Simulation summary

Calculations on B3 BeTe (on the r2SCAN structure) with r²SCAN with independent particles and r²SCAN's gap yield an electronic dielectric constant of 7.11. In the lab, it shows an electronic permittivity of 7 (zinc blende, 298 K, infrared reflection).